First-principles data

Task: estimate the r2SCAN+rVV10 result for Al1 F6 Li2 Na1 [R3].
Answer: volume per atom 9.8 Å³/atom

Task: estimate the DFT-r2SCAN result for Y5Mg [R32].
Answer: volume per atom 32.0 Å³/atom

Task: estimate the DFT-r2SCAN result for B2 Ca1 Co2 [I4/mmm].
Answer: volume per atom 12.4 Å³/atom

Task: estimate the DFT-r2SCAN result for B1 Li2 N2 Na1 [I4/mmm].
Answer: volume per atom 10.4 Å³/atom